First-principles data

With PBEsol, we obtain for FeMnCdPb [P4mm] (at 6 GPa) a net magnetic moment μ of 1.42 μB/atom.